First-principles data

When MoSSe (P-3m1) (+4.5% uniaxial strain along [0001]) is calculated with PBE0, the theoretical E_g (direct) is 2.949 eV.

When CdTe (+1.5% biaxial strain in the (001) plane) is calculated with GW (G0W0 from PBE), the theoretical E_g (direct) is 1.200 eV. Experimentally, unstrained CdTe (F-43m) has a band gap of 1.45 eV (bulk).